First-principles data

* ordered ZrAs<sub>0.5</sub>P<sub>0.5</sub> in R3m, No. 160: LDA density of states within about 0.2 eV of the Fermi energy 0.190 states/eV per atom, average Fermi velocity 3.461 10⁵ m/s
* Hg2GeTe4 in I-4, +2.25% shear strain between [001] and [100]: MACE-MPA-0+D3(BJ) (machine-learned potential) strain energy 0.929 meV atom⁻¹, shear stress τ 0.410 GPa
* AlP in P4<sub>2</sub>/mnm, No. 136: HSE computed min. direct gap 2.597 eV [experimental value: AlP (zincblende, F-43m): smallest direct gap 3.63 eV (4 K, optical)]
* SrHfO3 in Cmcm, +1.5% biaxial strain in the (010) plane: MACE-MPA-0 (machine-learned potential) strain energy 5.601 meV atom⁻¹, mean biaxial stress (tension positive) 4.279 GPa
* SnGeSeTe in R3m, +1.5% biaxial strain in the (0001) plane: mBJ computed band gap 0.7 eV
* Hg2SiS4 in I-42m: LDA effective mass of electrons 0.18 mₑ
* Hf<sub>2</sub>TaAl in P4/mmm, No. 123: MACE-MPA-0 (machine-learned potential) Hill shear modulus 59.72 GPa, Young's modulus E in the Hill approximation 158.4 GPa, C11 213.9 GPa, C12 111.8 GPa, C13 137.3 GPa, C33 173.1 GPa
* CoMn<sub>8</sub> in I4/mmm, No. 139: PET-OMat-S (machine-learned potential) (remark: not the ground state; without LO-TO splitting) highest-frequency Γ mode without LO–TO splitting 259 cm-1
* Ba3Hf2TiO9 in P-3m1: HSE06+BSE binding energy of the lowest zero-momentum exciton 0.643 eV, BSE refractive index at 589 nm 2.300
* BaCd2AgGe in I4mm: PET-MAD-S 1.6 (machine-learned potential) C44 28.47 GPa, ν<sub>VRH</sub> 0.290, longitudinal wave velocity of the polycrystalline aggregate 3.361 km/s, polycrystalline shear wave velocity 1.828 km/s, Debye characteristic temperature from elastic data 207.1 K
* L21 VNi<sub>2</sub>Al: r2SCAN+rVV10 atomic volume 12 A^3/atom
* Pd2PtTe3Se3 in R3: GGA-PBEsol bulk modulus B 73 GPa
* CaLa2Zn3 in P4/mmm: HSE min. optical phonon freq. at Γ (imag. as negative) 64.36 cm-1
* SrMgPt<sub>2</sub>Ga<sub>4</sub> in Amm2, No. 38: HSE computed band gap 0.0 eV
* Ca3AuN in Pm-3m, -1.2% uniaxial strain along [001]: HSE computed band gap 0.0 eV
* Sc2SeS in R3m: GGA-PBEsol density of states within about 0.4 eV of the Fermi energy 0.328 states/eV per atom